| crystal | space group | system | theory | remark | result |
|---|---|---|---|---|---|
| In7GaGeP7 | P1 | far configuration | DFT-HSE06 | doubtful | net spin magnetization integrated over the cell 0.500 μB; highest spin moment of any atom 0.076 μB |
| Ag3BiSe4 | C2/m | Sb(Se) defect (next to 4 Ag and 2 Bi), on 1 of 16 sublattice sites | vdW-DF-cx | - | near-Fermi-level density of states (DOS, window half-width ≈ 0.4 eV) 0.390 states/eV per atom |
| SrCoSi | P4/nmm | Va(Si)[0] defect, 24-atom simulation cell | DFT (LDA) | - | near-Fermi-level density of states (DOS, window half-width ≈ 0.4 eV) 0.757 states/eV per atom |
| LaTi3O7 | P21/m | S(O) defect (site 5 of 7), on 1 of 28 sublattice sites | mBEEF | doubtful: it includes the strain energy of another functional's geometry | ΔE_sub 4.07 eV |
| Au2Al | - | (001) film, about 11 Å thick | WC | - | E_vac − E_F 4.67 eV |
| magnesium aluminium oxide (MgAl2O4) | I41/amd | Se(Al) defect, on 1 of 8 sublattice sites | DFT-HSE06 | - | lattice parameter a 5.746 Å; unit cell dimension c 8.334 Å; average distance from the dopant site to its 6 nearest neighbors 2.158 Å; ΔV_atom/V_atom 4.305 % |
| NaTl2CrCl6 | P-3m1 | (11-20) surface, 13.8 Å film | TASK | - | net spin moment 0.30 μ_B/atom |
| AgBSe2 | - | Va(Se)[0] defect (4-fold site) in a sheet, 32-atom supercell, referenced to the pure elements | DFT-r2SCAN | doubtful: it includes the strain energy of another functional's geometry | energy of formation 2.08 eV |